First-principles data

ZrS (I41md), Bi substituting for Zr, 1 in 18 by DFT-PBEsol -> energy of substitution 4.56 eV
Al<sub>4</sub>CuPt (C2/m) by DFT-HSE06 -> calculated E<sub>gap</sub> 0.00 eV
GaMnGe (P4/nmm) by DFT-r2SCAN -> density of states within about 0.4 eV of the Fermi energy 0.390 states/eV per atom, spin polarization near the Fermi level 27.06 %, largest atomic spin magnetic moment 2.475 μB; vs measured: ordered moment = 1.66 μB (Cu2Sb type, for Mn, M(I) site)
Pd<sub>4</sub>La<sub>2</sub>GeAs<sub>3</sub> (C222), P-for-As substitution (PAs) (5-fold site), site fraction 1/9 by HSE12s -> density of states within about 0.4 eV of the Fermi energy 0.336 states/eV per atom